Calculated properties

Calculations on an O atom (neighbours Ga at 1.86 Å (which has 4 O), Ga at 1.91 Å (3 O), In at 2.09 Å (6 O); 3.94 Å from the defect) at an O vacancy holding one H (charge 0; as H on metal; the missing O was bonded to 1 In, 1 Ga and 1 Zn; nearest metals In at 1.9 Å, Zn at 2.1 Å, Ga at 2.3 Å, In at 3.3 Å and In at 3.4 Å) in amorphous In-Ga-Zn oxide (In:Ga:Zn = 2:3:1) with r²SCAN (remark: a learned potential made the glass; it may ionize in a larger cell; this form is never the stable one in HSE06) yield a site-projected s spin magnetisation (PAW sphere) of 0.006 electrons and a spin-up minus spin-down p occupancy of the atom's PAW sphere of 0.041 electrons.
With HSE06 on r²SCAN geometries, we obtain for a Ga atom (neighbours O at 1.80, 1.82, 1.83 and 1.85 Å; nearest metal Ga at 3.01 Å; 4.52 Å from the defect) at interstitial H (charge 0; as unbonded H; nearest metals Ga at 2.4 Å, Ga at 2.7 Å, Ga at 2.8 Å, Ga at 2.9 Å and Ga at 3.0 Å) in non-crystalline Ga2O3 (remark: a learned potential made the glass; this form is never the stable one in HSE06) a site-projected s spin magnetisation (PAW sphere) of 0.001 electrons, a spin-up minus spin-down p occupancy of the atom's PAW sphere of 0.002 electrons and a l = 2 spin population in the atom's PAW augmentation sphere of 0.000 electrons.
With r²SCAN, we obtain for an O atom (neighbours Zn at 1.92 Å (which has 3 O), Zn at 1.93 Å (4 O), Zn at 1.94 Å (5 O), Zn at 2.19 Å (5 O); 3.39 Å from the defect) at an O vacancy (charge +1; the missing O was bonded to 1 In, 1 Ga and 2 Zn; nearest metals Ga at 1.6 Å, Zn at 2.1 Å, In at 2.3 Å, Zn at 2.7 Å and Ga at 3.4 Å) in melt-quenched amorphous InGaZnO4 (quench rate 270 K/ps) (remark: a learned potential made the glass; the structure isn't a minimum in HSE06; this form is never the stable one in HSE06) a site-projected s spin magnetisation (PAW sphere) of 0.003 electrons and a spin-up minus spin-down p occupancy of the atom's PAW sphere of 0.051 electrons.
With LAK on r²SCAN geometries, we obtain for an In atom (neighbours O at 2.06, 2.09, 2.12, 2.17 and 2.29 Å; nearest metal In at 3.00 Å; 2.29 Å from the defect) at an O vacancy (charge +1; the missing O was bonded to 2 In and 2 Zn; nearest metals In at 2.3 Å, In at 2.3 Å, Zn at 2.7 Å, Zn at 3.1 Å and In at 3.7 Å) in amorphous In-Ga-Zn oxide (In:Ga:Zn = 2:1:2) (remark: a learned potential made the glass; it may ionize in a larger cell; this form is never the stable one in HSE06) a site-projected s spin magnetisation (PAW sphere) of 0.007 electrons, a spin-up minus spin-down p occupancy of the atom's PAW sphere of 0.001 electrons and a l = 2 spin population in the atom's PAW augmentation sphere of 0.002 electrons.
With r²SCAN, we obtain for an H atom (neighbours In at 1.79 Å (which has 4 O), In at 2.29 Å (3 O); nearest O at 2.71 and 2.71 Å) at an O vacancy holding one H (charge 0; as H on metal; the missing O was bonded to 4 In; nearest metals In at 2.1 Å, In at 2.1 Å, In at 2.6 Å, In at 2.6 Å and In at 2.9 Å) in a-InGaZnO (In:Ga:Zn = 3:1:1) (remark: a learned potential made the glass; it may ionize in a larger cell; this form is never the stable one in HSE06) a site-projected s spin magnetisation (PAW sphere) of 0.009 electrons.
With LAK on r²SCAN geometries, we obtain for a Zn atom (neighbours O at 1.90, 1.94 and 2.04 Å; nearest metal Ga at 2.87 Å; 1.99 Å from the defect) at an O vacancy (charge +1; the missing O was bonded to 1 In, 1 Ga and 2 Zn; nearest metals Ga at 1.8 Å, Zn at 2.0 Å, In at 2.5 Å, Zn at 2.6 Å and Ga at 3.2 Å) in a-InGaZnO (In:Ga:Zn = 1:1:4) (remark: a learned potential made the glass; this form is never the stable one in HSE06) a site-projected s spin magnetisation (PAW sphere) of 0.013 electrons, a spin-up minus spin-down p occupancy of the atom's PAW sphere of 0.030 electrons and a l = 2 spin population in the atom's PAW augmentation sphere of 0.018 electrons.
With r²SCAN, we obtain for an O atom (neighbours Ga at 1.79 Å (which has 3 O), Ga at 1.83 Å (4 O), Zn at 2.10 Å (5 O); 3.11 Å from the defect) at an O vacancy (charge +1; the missing O was bonded to 1 Ga and 3 Zn; nearest metals Zn at 2.1 Å, Zn at 2.2 Å, Zn at 2.5 Å, Ga at 2.5 Å and Ga at 3.1 Å) in a-InGaZnO (In:Ga:Zn = 1:3:6) (remark: a learned potential made the glass; this form is never the stable one in HSE06) a site-projected s spin magnetisation (PAW sphere) of 0.005 electrons and a spin-up minus spin-down p occupancy of the atom's PAW sphere of 0.065 electrons.
Calculations on an O atom (neighbours Ga at 1.80 Å (which has 4 O), Ga at 1.89 Å (3 O), Zn at 1.95 Å (4 O); 2.62 Å from the defect) at an O vacancy (charge +1; the missing O was bonded to 3 Ga; nearest metals Ga at 1.7 Å, Ga at 2.4 Å, Zn at 3.3 Å, Zn at 3.4 Å and Ga at 3.5 Å) in amorphous Ga-Zn oxide (Ga:Zn = 2:1) with LAK on r²SCAN geometries (remark: a learned potential made the glass; this form is never the stable one in HSE06) yield a site-projected s spin magnetisation (PAW sphere) of 0.007 electrons and a spin-up minus spin-down p occupancy of the atom's PAW sphere of 0.069 electrons.
With r²SCAN, we obtain for a Ga atom (neighbours O at 1.81, 1.87 and 1.91 Å; nearest metal Zn at 2.95 Å; 1.91 Å from the defect) with the most spin in its sphere at an O vacancy (charge +1; the missing O was bonded to 1 In, 1 Ga and 1 Zn; nearest metals Ga at 1.9 Å, Zn at 2.4 Å, In at 2.5 Å, Zn at 2.9 Å and In at 3.5 Å) in a-InGaZnO (In:Ga:Zn = 4:2:3) (remark: a learned potential made the glass; it may ionize in a larger cell; this form is never the stable one in HSE06) a site-projected s spin magnetisation (PAW sphere) of 0.126 electrons, a spin-up minus spin-down p occupancy of the atom's PAW sphere of 0.109 electrons and a l = 2 spin population in the atom's PAW augmentation sphere of 0.003 electrons.
With r²SCAN, we obtain for an H atom (neighbours Ga at 1.58 Å (which has 3 O), Ga at 1.77 Å (4 O); nearest O at 2.30 and 2.46 Å) at an O vacancy holding two H (charge +1; as unbonded H and H on metal; the missing O was bonded to 3 Ga; nearest metals Ga at 1.7 Å, Ga at 2.1 Å, Ga at 2.5 Å, Ga at 3.0 Å and Ga at 3.4 Å) in amorphous Ga-Zn-O with Ga:Zn = 5:1 (remark: a learned potential made the glass; this form is never the stable one in HSE06) a site-projected s spin magnetisation (PAW sphere) of 0.001 electrons.
With r²SCAN, we obtain for an In atom (neighbours O at 2.11, 2.17, 2.17, 2.18 and 2.21 Å; nearest metal Ga at 3.11 Å; 2.64 Å from the defect) at an O vacancy holding one H (charge 0; as H on metal; the missing O was bonded to 3 In and 1 Zn; nearest metals Ga at 1.7 Å, In at 1.8 Å, In at 2.3 Å, Zn at 2.9 Å and In at 3.6 Å) in a-InGaZnO (In:Ga:Zn = 2:1:1) (remark: a learned potential made the glass; this form is never the stable one in HSE06) a site-projected s spin magnetisation (PAW sphere) of 0.004 electrons, a spin-up minus spin-down p occupancy of the atom's PAW sphere of 0.003 electrons and a l = 2 spin population in the atom's PAW augmentation sphere of 0.001 electrons.
With HSE06 on r²SCAN geometries, we obtain for a Ga atom (neighbours O at 1.84, 1.84, 1.85 and 1.90 Å; nearest metal Ga at 3.17 Å; 4.08 Å from the defect) at an O vacancy (charge +1; the missing O was bonded to 3 Ga; nearest metals Ga at 1.6 Å, Ga at 1.8 Å, Ga at 2.1 Å, Ga at 3.2 Å and Ga at 3.9 Å) in amorphous In-Ga-O with In:Ga = 1:5 (remark: a learned potential made the glass; this form is never the stable one in HSE06) a site-projected s spin magnetisation (PAW sphere) of 0.003 electrons, a spin-up minus spin-down p occupancy of the atom's PAW sphere of 0.005 electrons and a l = 2 spin population in the atom's PAW augmentation sphere of 0.001 electrons.